DFT results

Within CHGNet 0.3.0 (machine-learned potential), corundum-type In2O3 [R-3c, #167] (under biaxial strain of +3% in the (0001) plane, other dimensions fixed) is found to have a strain energy of 22.97 meV/atom and an average of the two in-plane principal stresses (tension taken as positive) of 8.992 GPa.
Within DFT-LDA, C [R-3m, #166] (ε_biax = +0.8% in the (0001) plane) is found to have a strain energy of 4.366 meV/atom and an average of the two in-plane principal stresses (tension taken as positive) of 9.668 GPa.
HfW2MoN4 [P-3m1, #164] (under biaxial strain of +3% in the (10-10) plane, other dimensions fixed) was studied in MACE-MPA-0 (machine-learned potential), where its strain energy equals 44.80 meV/atom and its average of the two in-plane principal stresses (tension taken as positive) equals 20.86 GPa.
ordered NiGe0.25Si0.75 [R3, #146] (ε_biax = -2.25% in the (10-10) plane) was studied in PET-OMat-S (machine-learned potential), where its strain energy equals 6.518 meV/atom and its average of the two in-plane principal stresses (tension taken as positive) equals -3.840 GPa.
Within PBEsol+D3(BJ), tetragonal perovskite KNbO3 (+2.4% [100] uniaxial strain) is found to have a strain energy of 7.818 meV/atom and a uniaxial stress (+ tensile, − compressive) of 8.202 GPa.
Within GFN1-xTB (tight binding), Al3PAs2 [P3m1, #156] (+1.5% shear, axes [11-20] and [0001]) is found to have a strain energy of 0.398 meV/atom and a τ of 0.398 GPa.
TiO2 [Pnma] (+4.5% biaxial strain in the (010) plane) was studied in GGA-PBEsol, where its strain energy equals 40.18 meV/atom and its average of the two in-plane principal stresses (tension taken as positive) equals 8.430 GPa.
ordered Ge0.25Si0.75O2 [C2, #5] (ε_biax = -2.4% in the (100) plane) was studied in rigid-ion Morse (force field), where its strain energy equals 1.577 meV/atom and its average of the two in-plane principal stresses (tension taken as positive) equals -0.796 GPa.
Within PET-OMAD-S (machine-learned potential), TiHfCN [R3m, #160] (-1.5% [0001] uniaxial strain) is found to have a strain energy of 2.851 meV/atom and a uniaxial stress (+ tensile, − compressive) of -5.668 GPa.
cubic LaTiO3 (ε_biax = +2.4% in the (001) plane) was studied in r2SCAN+rVV10 (remark: doubtful), where its strain energy equals 13.74 meV/atom.
beta-quartz SiO2 (ε_biax = -1.2% in the (11-20) plane) was studied in non-SCC DFTB (tight binding), where its strain energy equals 2.516 meV/atom and its average of the two in-plane principal stresses (tension taken as positive) equals -2.581 GPa.
Within PET-OMat-S (machine-learned potential), VCrSe2 [C2/m, #12] (-1.2% [010] uniaxial strain) (remark: doubtful) is found to have a strain energy of 0.728 meV/atom and a uniaxial stress (+ tensile, − compressive) of -1.095 GPa.
ordered SnS1.25Se0.75 [P3m1, #156] (ε_biax = -1.5% in the (0001) plane) was studied in PBE+D3(BJ), where its strain energy equals 4.834 meV/atom and its average of the two in-plane principal stresses (tension taken as positive) equals -2.188 GPa.
La2YLuO6 [P3m1, #156] (under biaxial strain of -2.25% in the (0001) plane, other dimensions fixed) was studied in GGA-PBEsol, where its strain energy equals 18.66 meV/atom and its average of the two in-plane principal stresses (tension taken as positive) equals -9.473 GPa.
ordered Sn0.1Si0.4Ge0.5 [R3m, #160] (+0.8% [0001] uniaxial strain) was studied in GFN1-xTB (tight binding), where its strain energy equals 0.545 meV/atom and its uniaxial stress (+ tensile, − compressive) equals 0.874 GPa.
CsSrBr3 [Pnma, #62] (ε_biax = +2% in the (001) plane) was studied in SevenNet-0 (machine-learned potential), where its strain energy equals 2.206 meV/atom and its average of the two in-plane principal stresses (tension taken as positive) equals 0.412 GPa.